Simulation summary

compound  space group  system  theory  remark  result
bare GaAs(110) surface  -  N atom (in C2H6N; bonded to 2 C, and to Ga of the surface) of the adsorbed product of the step Ti(NMe2)4 → Ti(NMe2)3* + NMe2*, θ = 0.74 nm⁻²  HSE06 ΔSCF on r2SCAN+rVV10 geometries  not checked against measurements; the product may have lower forms  N 1s binding energy minus that of N bonded to 2 C and Ti in gas-phase Ti(NMe2)4 -0.68 eV
gaseous Mo(OH)4  -  -  ωB97X-D3(BJ)  -  electric dipole moment 2.45 D
Ru  #194  (0001) cleavage through a layer of interstitial H, H areal density 7.9 nm⁻², i.e. 1 per 2 in-plane primitive cells, uncharged cell, interlayer spacing 2.13 Å at the cut  r2SCAN  not checked against measurements  change in unrelaxed cleavage energy per H atom with respect to the pristine crystal -1.01 eV; ideal cleavage strength (rigid separation) 33.8 GPa; relative change in maximum cleavage stress compared with the pristine crystal -14.6 %
an O vacancy near the interface of GeO2 on Ge(110)  -  0.6 Å into the amorphous GeO2 from interface 1, at a site bonded to 2 Ge  HSE06  one site in one model; one charge is only metastable; this method missed its lab check  Fermi level above the amorphous GeO$_{2}$ VBM at which charge states +2 and 0 have equal formation energy 2.53 eV; energy from the +2/0 transition level up to the amorphous GeO$_{2}$ CBM 2.66 eV; E$_{t}$ − E$_{v}$ (+1/0), Ge -0.84 eV; E$_{c}$ − E(+1/0), Ge 1.51 eV; Fermi level above the amorphous GeO$_{2}$ VBM at which charge states +1 and 0 have equal formation energy 2.36 eV; energy from the +1/0 transition level up to the amorphous GeO$_{2}$ CBM 2.82 eV
P63mc 4H-SiC with 1.56% substitution of Si by Zn (7.6×10²⁰ cm⁻³)  -  charge-neutral periodic doping, hexagonal site bonded to 4 carbon atoms, cell fixed to the undoped r2SCAN lattice, dopant site symmetry 3m, no spin-orbit interaction  r2SCAN  not checked against measurements; another form is close in energy, and other methods may prefer it  spin magnetic moment per dopant atom 1.99 Bohr magnetons; local magnetic moment of Zn 0.17 Bohr magnetons; spin moment on the atoms adjacent to Zn 0.62 Bohr magnetons
amorphous indium gallium oxide with an atomic In:Ga ratio of 2:1  -  O atom (bonded to 1 In and 2 Ga; 2.28 Å from the defect) at interstitial H (charge -1; as a hydroxyl; nearest metals In at 2.5 Å, In at 2.6 Å, In at 2.7 Å, Ga at 2.8 Å and Ga at 3.1 Å)  r2SCAN  not checked against measurements; a learned potential made the glass; metals trap two of the electrons, and in HSE06 such forms are almost never as stable as charge +1; includes a lasting rearrangement of the glass; without the cell's charged background, about 0.2 eV higher per unit of positive charge; with the core hole its sign may differ  O 1s XPS binding energy shift (initial-state approximation) referenced to the mean of all O sites in the defect-free film -0.03 eV; O 1s binding energy shift without final-state effects, relative to the same atom in the absence of the defect 0.29 eV
a-InGaZnO$_{4}$ at a low density of 4.75 g/cm³  -  O atom (neighbours Ga at 1.88 Å (which has 4 O), In at 2.03 Å (5 O), In at 2.11 Å (3 O); 3.15 Å from the defect) at an O vacancy (charge 0; the missing O was bonded to 1 In and 2 Ga; nearest metals In at 1.6 Å, Ga at 1.6 Å, Ga at 2.5 Å, Ga at 3.3 Å and Ga at 3.6 Å), 1 eV broadening, energies calibrated against the measured ZnO peak  r2SCAN with a full core hole  not checked against measurements; a learned potential made the glass; includes a lasting rearrangement of the glass  O K-edge absorption cross section at the 1st of 4 peaks 0.94 Mb; σ$_{abs}$ at O K-edge peak 2 of 4 1.06 Mb; oxygen K-edge X-ray absorption cross section at peak 3 of 4 0.50 Mb; O K-edge XAS intensity at the top of peak 4 of 4 (as a cross section) 0.47 Mb
NH$_{2}$/NH-terminated β-Si$_{3}$N$_{4}$(0001) (6.0 and 6.0 nm⁻², respectively)  -  etch step (*N)2SiF2 + HF(g) + HF(g) → (*N)SiF3 + *NH + HF(g) (HF breaking the Si-N back bond, with a second HF as the proton's relay; once the site has reacted with 1 HF; the site also has a dative bond to *NH2), cell area 1.50 nm²  r2SCAN+rVV10  not checked against measurements; a better way to the gas may need less  E$_{des}$(product) 0.56 eV
transition state of the gas-phase ligand exchange Ti(N(CH3)2)2Cl2 + SiH3N(CH3)2 → Ti(N(CH3)2)3Cl + SiH3Cl  -  singlet PES  ωB97X-D3(BJ)  -  absolute value of the imaginary frequency 151 cm-1; sum of Hirshfeld charges on the atoms of the first reactant 0.02 e
reactant complex of the gas-phase protolysis SiH(N(CH3)2)(OH)2 + H2O → Si(N(CH3)2)(OH)3 + H2  -  spin singlet  ωB97X-D3(BJ)  -  relative entropy at 298 K and 1 bar (vs. separated reactants) -134.7 J/(mol K); sum of Hirshfeld charges on the atoms of the first reactant -0.02 e
thermal ALD of ZrSi$_{2}$ on Si-terminated ZrSi$_{2}$(021) (axes c < a < b) from ZrF$_{4}$, then SiH$_{4}$  -  doses: 10 Pa for 2 s then 100 Pa for 10 s, with 5 s purges  a mean-field microkinetic model on RPBE//rev-vdW-DF2 (worse than guessing on published processes)  this model missed its lab check; some by-products' volatility is assumed; no growth of ZrSi2; that may be false, as this functional puts deposition too far uphill  net growth per cycle of silicon at a deposition temperature of 100 °C 0.00 atoms/nm²; net growth per cycle of zirconium at a deposition temperature of 100 °C 0.00 atoms/nm²; net growth per cycle of silicon at a deposition temperature of 200 °C 0.00 atoms/nm²; net growth per cycle of zirconium at a deposition temperature of 200 °C 0.00 atoms/nm²; net growth per cycle of silicon at a deposition temperature of 300 °C 0.0056 atoms/nm²; net growth per cycle of zirconium at a deposition temperature of 300 °C 0.00 atoms/nm²
Pca2_1 Hf$_{0.5}$Zr$_{0.5}$O$_{2}$(001) ferroelectric capacitor with Co-terminated CoSi$_{2}$(001) electrodes under short-circuit boundary conditions  -  film: 8 cation layers of ordered alloy, electrodes: fluorite-type CoSi$_{2}$ strained to film, model: abrupt and single-domain, polarization reference: cubic fluorite  self-consistent HSE06 on r2SCAN+rVV10 geometries  not checked against measurements; the electrode is strained by up to 5.1%; sensitive to the k-mesh; a hybrid is unreliable in the metal  out-of-plane electric field E$_{z}$ inside the film (negative if antiparallel to P) 9.9 MV/cm
second saddle point along the reaction path for Ta–O bond rupture by H$_{3}$PO$_{4}$ in water-solvated TaO(OH)$_{2}$-OTaO(OH)$_{2}$ (cluster model for Ta$_{2}$O$_{5}$)  -  2 further explicit waters, etchant at 1 mol/L, a path on which the metal first binds the new group; at this point: Ta-O forms  ωB97M-V/SMD//B3LYP-D4  -  Ta-O WBO (bond to leaving group) 0.89; IAO net charge q(Ta) of the central atom 2.05 e; net atomic charge of the leaving O from IAO population analysis -0.79 e; forming-bond Ta–O Wiberg index 0.06
monoclinic HfO2  P21/c  W on Hf's site next to a vacancy of O, on the O site with 4 Hf neighbours at a mean 2.20 Å, net spin 1 μB at charge +1 and 2 μB at charge 0  HSE06  the host also self-traps holes; such values missed their lab check  emission bandwidth at 0 K for hole capture by a center of charge 0 0.48 eV
clean rutile-TiO$_{2}$(110) slab  -  Cl atom (in Cl3Si; bonded to Si; Cl-Si 2.01 Å; one of 2 alike) of the adsorbed product of the step Si2Cl6 → SiCl3* + SiCl3* (SiCl3 = trichlorosilyl), θ = 0.87 nm⁻²  HSE06 ΔSCF on r2SCAN+rVV10 geometries  its lab check passed, but had no case like this; the product may have lower forms  binding energy E$_{b}$ of the chlorine 2p3/2 level with respect to the vacuum level of the surface without adsorbates (calibrated to one measured line) 205.46 eV
zinc-blende InP  #216  magnesium–phosphorus complex (Mg$_{\mathrm{In}}$–P$_{\mathrm{In}}$), charge 0, C1 symmetry, local vibrational mode: the 10th highest of 12 found about its light atoms, in a phonon gap  r2SCAN  further local modes may be missing  fractional contribution of a nearby indium atom to the kinetic energy of the mode (3rd highest of 3 such contributions) 0.06; fraction of the mode's kinetic energy on one P atom 2.61 Å from the defect P atom 0.04; angle of the mode eigenvector to a ⟨110⟩ axis at the defect's magnesium atom 19 °
Ir  #225  (111) cleavage through a layer of interstitial H, H areal density 5.21 nm⁻², i.e. 1 per 3 in-plane primitive cells, uncharged cell, interlayer spacing 2.22 Å at the cut  r2SCAN+rVV10 on r2SCAN geometries  not checked against measurements  change in unrelaxed cleavage energy per H atom with respect to the pristine crystal -1.43 eV; critical stress σ$_{c}$ for rigid cleavage, estimated at the r²SCAN peak-stress opening 36.9 GPa; estimated change in peak cohesive stress (σ$_{max}$ − σ$_{max}$,pure)/σ$_{max}$,pure at the r2SCAN peak-traction opening -19.0 %
SiO$_{2}$ over Si$_{3}$N$_{4}$  -  added O atom (bonded to 2 Si at 1.59 to 1.66 Å with an angle of 124°; 0.8 Å into the amorphous SiO2 from the interface) at interstitial O (charge -2; 0.8 Å into the amorphous SiO2 from the interface) in a stack  HSE06 ΔSCF  atoms' shifts narrowly missed their lab check; one small model of the interface; atoms move off their sites  O 1s core-electron binding energy shift (ΔCEBE), zeroed at the interior average of the amorphous SiO$_{2}$ film without the defect -2.43 eV
third transition state in the aqueous cleavage of the Si-C bond of Si(OH)2F-CH3 (a cluster model of a low-k organosilicate) by NH2O⁻  -  3 further explicit waters, etchant at 1 mol/L, associative path; at this point: Si-C breaks and H transfer  ωB97M-V/SMD//B3LYP-D4  -  Si-C WBO (bond to leaving group) 0.34; IAO net charge q(Si) of the central atom 1.80 e; net atomic charge of the leaving C from IAO population analysis -0.93 e
amorphous gallium zinc oxide with an atomic Ga:Zn ratio of 5:1  -  O atom (bonded to 2 Ga and 1 Zn; 2.77 Å from the defect) at an O vacancy holding two H (charge 0; as two H on metals; the missing O was bonded to 3 Ga; nearest metals Ga at 1.9 Å, Ga at 2.1 Å, Ga at 2.6 Å, Ga at 3.0 Å and Ga at 3.4 Å)  LAK on r2SCAN geometries  such values missed their lab check; a learned potential made the glass; the sign means little, as η is near 1  C_Q (e²qQ/h) of ¹⁷O -5.05 MHz
Tb-doped polar orthorhombic HfO$_{2}$ (Pca2₁) with Tb on 6.25% of cation sites and charge-compensating vacancies on 1.56% of O sites  -  mechanically free, single Hf$_{30}$Tb$_{2}$O$_{63}$ SQS, monodomain, long axis as 1, polarization as 3, sign of P taken from the fluorite reference  PBEsol  not checked against measurements  piezoelectric modulus d$_{33}$ -2.2 pm/V; piezoelectric modulus d$_{31}$ -2.1 pm/V; piezoelectric modulus d$_{32}$ -2.1 pm/V; piezoelectric modulus d$_{15}$ -2.5 pm/V; piezoelectric modulus d$_{24}$ 7.6 pm/V; effective piezoelectric coefficient d33,f of a clamped film along c -3.53 pm/V
amorphous phase of In-Ga-Zn-O with 2:3:1 cation stoichiometry  -  In atom (bonded to 4 O and 2 H; to 6 O without the defect; 1.91 Å from the defect) at an O vacancy holding two H (charge 0; as two H on metals; the missing O was bonded to 1 In and 2 Ga; nearest metals Ga at 2.0 Å, In at 2.1 Å, Ga at 2.5 Å, In at 3.0 Å and Ga at 3.4 Å)  HSE06 on r2SCAN geometries  such values missed their lab check, which had only other elements; a learned potential made the glass  C_Q(¹¹⁵In) 365 MHz
α-quartz SiO$_{2}$  #154  carbon–phosphorus complex (C$_{\mathrm{O}}$–P$_{\mathrm{Si}}$), spin-polarized, total moment 2 μB at charge state +1 and 1 μB at charge state 0  HISS  such values missed their lab check  PL FWHM (0 K, electron capture, initial charge +1) 0.74 eV; emission bandwidth at 0 K for hole capture by a center of charge 0 0.72 eV
the aqueous cleavage of the Si-N bond of SiF2-NH in the ring SiF2NH(SiH2NH) (a cluster model of silicon nitride) by F⁻  -  3 further explicit waters, etchant at 1 mol/L, associative path  PBE0-D3(BJ)/SMD//B3LYP-D4  this method missed its lab check  ΔG(separated reactants → product complex) at 25 °C -107.8 kJ/mol